First-principles data

RPBE//rev-vdW-DF2 predicts that CH$_{3}$OH* → CH$_{2}$OH* + H* on Mo(110) already carrying 2.7 × 10¹⁴ CH$_{2}$CHCH$_{2}$/cm² (periodic surface cell of 1.12 square nanometres) (remark: any barrier to entering the layer is left out) has an energy of the activated complex relative to the reactant in the gas phase of 0.97 eV. r²SCAN+rVV10//rev-vdW-DF2 predicts that the reaction Ru(PhEt)(chd)* → Ru(PhEt)* + chd* on Ru(0001) precovered with 1.3 PhEt per nm² (1.59 nm² cell, PhEt: ethylbenzene, chd: 1,3-cyclohexadiene) (remark: the same calculation in rev-vdW-DF2 missed its lab check on clean surfaces' barriers; the path may rise further; any barrier to entering the layer is left out; only an estimate, as no saddle converged) has an energy of the activated complex relative to the reactant in the gas phase of -0.71 eV.